Computed values

r2SCAN meta-GGA gives SnGe2Si [P-4m2] a cell volume per atom of 24.8 Å3/atom. HSE06 hybrid DFT gives kyanite (Al2SiO5) a theoretical minimum direct band gap of 7.84 eV. When it is measured, the band gap is 9.4 eV (kyanite, 300 K, normal-incidence specular reflectance). r2SCAN meta-GGA gives K2SiO3 (potassium metasilicate) [Cmce, no. 64] a weighted surface energy of the Wulff shape of 0.36 J/m², a Wulff area fraction of the main facet family of 50 %, an equilibrium morphology flatness of 1.36, an elongation of the equilibrium crystal habit of 2.31, a sphericity (Wulff construction) of 0.74 and a formation energy E_f of 5 nm NPs of -2.482 eV atom⁻¹. r²SCAN+rVV10 gives Bi6Hf9Te16 [P-3, no. 147] a cell volume per atom of 32.3 Å3/atom. a learned potential, on slabs that it relaxed and DFT didn't predicts that K2MgSnSe2S2 [P-421m] has a weighted surface energy ⟨γ⟩ from the Wulff construction (slabs optimised with an ML potential, not with DFT) of 0.38 J/m², a relative area of the predominant {hkl} family on the equilibrium crystal shape (ECS), from MLIP-optimized slabs without DFT reoptimization of 47 %, a flatness of the Wulff polyhedron based on surface slabs relaxed only with a machine-learned force field of 1, a Wulff shape elongation (MLIP-relaxed slabs, no DFT relaxation) of 2.02 and an equilibrium morphology sphericity (slabs optimised by ML potential, not by DFT) of 0.87. r²SCAN+U+rVV10 predicts that Mn2TiSi4O12 [P-1] has a B0 of 80 GPa. r2SCAN meta-GGA predicts that Co2Al2Ge [P3m1] has a crystal density of 6.20 g/cc, an E_coh per atom of 4.42 eV atom⁻¹ and a total density of states (TDOS) at EF of 0.636 per eV per atom. r²SCAN, against HSE06's band edges predicts that H at an interstitial site in Cu2BeSiTe4 [I-42m, no. 121] has a position of the defect's donor level below E_CBM of 0.63 eV, an ionisation energy of the defect's deepest level with respect to the closer band edge of 0.18 eV, an EA − EV of 0.18 eV and a defect formation energy of interstitial hydrogen in the +1 charge state for EF at the top of the valence band of 1.63 eV. r2SCAN meta-GGA gives KMn5Ge3 [I4/mmm, no. 139] a formation energy from the elements of -0.11 eV atom⁻¹. r2SCAN meta-GGA predicts that Ti2RuO6 [Pmma, no. 51] has a magnetic moment of 0.01 μB per atom. r²SCAN+rVV10 predicts that VO2F·H2O [P21, no. 4] has a magnetic moment of 0.00 μB per atom. r2SCAN meta-GGA gives CaTi3O7 [Pnma] a cell volume per atom of 13.3 Å3/atom. r²SCANh gives Mg16TcSb7N24 [Pm, no. 6] (remark: the magnetic order is undecided) a largest site-resolved magnetic moment of 0.91 μ_B and a saturation magnetization of 0.04 T. r²SCAN+rVV10 predicts that SiO2 (silicon(IV) oxide) [P-1, no. 2] (remark: with most of the surface rearranged) has a weighted surface energy of the Wulff shape of 0.57 J/m², a Wulff area fraction of the main facet family of 77 % and an elongation of the equilibrium crystal habit of 1.11. As measured, SiO2 (amorphous) has a mean surface energy of 0.259 J/m² (296 K, heat of solution). r2SCAN meta-GGA predicts that ReAu2AlSi [P4/nmm, no. 129] has a B0 of 184 GPa. r²SCAN+rVV10 predicts that Gd2O2Te (gadolinium oxytelluride) [I4/mmm, no. 139] has a formation energy from the elements of -3.24 eV atom⁻¹. HSE06 hybrid DFT gives K4CuCl5 [C2/m, no. 12] a theoretical bandgap of 4.79 eV. r2SCAN meta-GGA gives ScZr2VN4 [Cmmm, no. 65] a cell volume per atom of 11.3 Å3/atom. r2SCAN meta-GGA gives rock-salt YN [Fm-3m] a formation energy from the elements of -1.96 eV atom⁻¹. When YN (Fm-3m) is measured, the formation enthalpy is -71.5 kcal/mol (fcc, 298 K). r2SCAN meta-GGA gives CoNiAs [Amm2, no. 38] a formation energy from the elements of -0.10 eV atom⁻¹. r²SCAN+U predicts that Mg32V7MoO40 [P2/m] has a magnetic moment of 0.31 μB per atom. r2SCAN meta-GGA gives AgF (argentous fluoride) [P63/mmc, no. 194] a crystal density of 7.43 g/cc, an E_hull (compound itself excluded from the hull) of -17 meV per atom and an E_coh per atom of 3.02 eV atom⁻¹. When AgF (Fm-3m) is measured, the cohesive energy is 571 kJ/mol (heats of formation). When AgF (rock salt (B1), Fm-3m) is measured, the density is 7.076 g/cm³. RPBE predicts that the (001) Ac5RuS4 surface [I4/m, no. 87] has a ΔE_H (RPBE) of -0.80 eV, a ΔE_NH* (RPBE) of -0.64 eV and a difference in adsorption energy (H minus NH) calculated with the RPBE functional of -0.16 eV. r²SCAN+U gives Mg10VO12 [C2] a modulus of rigidity of 121 GPa and a Young's modulus E of 287 GPa.